Task: estimate the r2SCAN result for CS2Sc3 (#12).
Answer: number of electrons in occupied 3d states per Sc atom 1.8, number of electrons in occupied 2p states per C atom 3.5, centroid of the occupied C 2p PDOS (EF = 0) -2.61 eV, number of electrons in occupied 3p states per S atom 4.8 and centroid of the occupied S 3p PDOS (EF = 0) -5.10 eV

Task: estimate the r2SCAN result for Pd2Zn3 intermetallic (#166).
Answer: number of electrons in occupied 4d states per Pd atom 9.6, centroid of the occupied Pd 4d PDOS (EF = 0) -3.23 eV, number of electrons in occupied 3d states per Zn atom 10 and centroid of the occupied Zn 3d PDOS (EF = 0) -7.51 eV

Task: estimate the r2SCAN result for CeHg4Pb intermetallic (#191).
Answer: number of electrons in occupied 6s states per Pb atom 1.8, centroid of the occupied Pb 6s PDOS (EF = 0) -8.59 eV, number of electrons in occupied 6p states per Pb atom 3.0 and centroid of the occupied Pb 6p PDOS (EF = 0) -2.41 eV

Q: What does r2SCAN give for Cu3Ag intermetallic (#12)?
A: The number of electrons in occupied 3d states per Cu atom is 9.8, the centroid of the occupied Cu 3d PDOS (EF = 0) is -2.86 eV, the number of electrons in occupied 4d states per Ag atom is 9.8 and the centroid of the occupied Ag 4d PDOS (EF = 0) is -5.11 eV.